matlockite-type BaFCl in P4/nmm, No. 129, (100) surface, slab thickness = 11.1 Å
functional: HSE06@PBE
EA: 1.0 eV

TaWSi4 in C2/m, No. 12, (100) surface, slab thickness = 16.0 Å
functional: PW91
N(E) within ~0.2 eV of E_F: 0.434 states/eV per atom

BiTaSe4 in P2/m
functional: MACE-MPA-0 (machine-learned potential)
remark: doubtful: it includes the strain energy of another functional's geometry
ΔE_f: -0.5 eV/atom

Mn2FeSn in Ama2, No. 40
functional: SevenNet-l3i5 (machine-learned potential)
volume: 14 Å³/atom